DFT results

Task: estimate the SevenNet-0 (machine-learned potential) result for CsRbNa₂H₄O₄ (space group No. 8) (remark: doubtful: the cell and its end members may not have kept one structure).
Answer: RbNaH₂O₂–CsNaH₂O₂ mixing energy (Pm endmembers as reference) -1.287 meV/atom